Simulation summary

With LAK, we obtain for bismuth on the tin site (BiSn) in SnSb₂Se₂Te₂ (R-3m, #166) (1 in 4) a density of electronic states g(E) within roughly 0.4 eV on either side of the Fermi level of 0.407 states/eV per atom.

With r2SCAN, we obtain for Ti substituting for Sc (site 1 of 2) in Sc2PbSnO6 (R3) (1 in 6) (remark: doubtful: it includes the strain energy of another functional's geometry) a substitutional energy of 1.80 eV.